Simulation summary

| crystal | space group | theory | calculated lowest direct bandgap [eV] |
|---|---|---|---|
| Ga$_{3}$In$_{5}$Se$_{7}$S | P3m1 | evGW@r2SCAN | 1.678 |